Calculated properties

compound & space group & case & method & remark & formation energy [eV] \\
\hline
SnSi3Ge4 & P-43m & neutral Si vacancy, supercell size: 32 atoms, reference: pure elements & DFT (PBEsol) & doubtful: it includes the strain energy of another functional's geometry & 1.6 \\
In5BN6 & Cm & neutral interstitial In, supercell size: 36 atoms, reference: pure elements & r2SCAN+D4 & - & 4.0 \\
SnBiSbSe4 & R3m & neutral Sn vacancy, supercell size: 28 atoms, reference: pure elements & rev-vdW-DF2 & - & 2.0 \\
SrMg4Ti & P-6m2 & neutral Sr vacancy, supercell size: 36 atoms, reference: pure elements & DFT (PBEsol) & doubtful: it includes the strain energy of another functional's geometry & 2.1 \\
In4Ga2P3As3 & P1 & neutral Ga-on-As antisite defect (next to 3 Ga and 1 In), supercell size: 24 atoms, reference: pure elements & DFT (r2SCAN) & doubtful & 1.9 \\
PdSeS & Pca21 & neutral S vacancy, 24-atom cell, from the pure elements & DFT (PBE) & doubtful: it includes the strain energy of another functional's geometry & 1.5 \\
2H-TaS2 & - & neutral Ta vacancy, 24-atom supercell, S-rich conditions & DFT (PBEsol) & doubtful: it includes the strain energy of another functional's geometry & 1.9 \\
In2GaAlO6 & Cm & neutral Al-on-In antisite defect (4-fold site), supercell size: 30 atoms, reference: pure elements & PET-MAD-S 1.6 (machine-learned potential) & - & -4.5 \\
Al6PAs5 & P3m1 & neutral P-on-As antisite defect (site 4 of 5), supercell size: 36 atoms, reference: pure elements & DFT (LDA) & - & -0.3 \\
ScAlN2 & P4/mmm & neutral N vacancy (next to 4 Al and 2 Sc), supercell size: 64 atoms, reference: pure elements & PET-OMat-S (machine-learned potential) & - & 3.2 \\
NbW2S3Se3 & - & neutral Se vacancy (next to 3 W) in a sheet, supercell size: 27 atoms, reference: pure elements & optB88-vdW & doubtful: it includes the strain energy of another functional's geometry & 2.2 \\
MgZnO2 & P3m1 & neutral Zn vacancy (site 2 of 3), supercell size: 36 atoms, reference: pure elements & SevenNet-0 (machine-learned potential) & - & 5.4 \\